DFT results

(101) surface of α-cristobalite SiO2 with a single-silanol density of 4.9 nm⁻², surface O atom (bonded to Si, and to Si of the adsorbate; 0.3 Å below the adsorbate-free surface's top heavy atom) beside the adsorbed product of the step O-SiHMe(OEt)* + O3 → O-SiH(OEt)(OOOMe)* (earlier: SiHMe(OEt)2 binds at O-H and loses OEt as EtOH), adsorbed at an areal density of 0.61/nm² by r²SCAN on r²SCAN+rVV10 geometries (remark: the product may have lower forms) → ground-state partial charge on O from Bader analysis -1.63 e, final-state Bader charge of O, including the core-hole charge -0.91 e
tetragonal MoSi2 (molybdenum silicide) (I4/mmm), Y_Mo, Δμi ≤ 0 and vacancy E_f ≥ 0 as the only bounds on the rich limits, no limits from other compounds by PBEsol on r²SCAN geometries (remark: not checked against measurements; may not be converged with the cell's size) → Y impurity formation energy in the Mo-rich limit, referenced to bulk Y 3.37 eV, Y impurity formation energy in the Si-rich limit, referenced to bulk Y 1.57 eV